TiVCo2Bi2 [P-4m2] | DFT (PBEsol) | heat of formation: -0.08 eV/atom
Li2ScYSe4 [P2/m] | WC | heat of formation: -1.68 eV/atom
B20 PtAl [P213] | TM (remark: doubtful: it includes the strain energy of another functional's geometry) | heat of formation: -0.99 eV/atom; vs experimental value: formation enthalpy -47.95 kcal/mol (298 K)
ZrPt3Si2 [P6/mmm] | r2SCAN meta-GGA | heat of formation: -0.64 eV/atom